Simulation summary

Q: What does PBEsol+DMFT give for intermetallic MnSn (space group P6/mmm, No. 191)?
A: The largest persistent d-electron local moment in the paramagnet is 2.548 Bohr magnetons and the largest instantaneous d-shell magnetic moment is 2.982 Bohr magnetons.

Q: What does PBEsol+DMFT give for NbSn2PtSe8 (space group P2/m)?
A: The largest persistent d-electron local moment in the paramagnet is 0.415 Bohr magnetons, the largest instantaneous d-shell magnetic moment is 1.714 Bohr magnetons and the quasiparticle mass renormalisation is 1.226.

Task: estimate the PBEsol+DMFT result for intermetallic HfPtPdCu (space group I-4m2, No. 119).
Answer: largest persistent d-electron local moment in the paramagnet 0.000 Bohr magnetons, largest instantaneous d-shell magnetic moment 0.775 Bohr magnetons and quasiparticle mass renormalisation 1.003

Q: What does PBEsol+DMFT give for L12 FePd3 (space group Pm-3m) (at 5 GPa)?
A: The largest persistent d-electron local moment in the paramagnet is 2.985 Bohr magnetons and the largest instantaneous d-shell magnetic moment is 3.095 Bohr magnetons.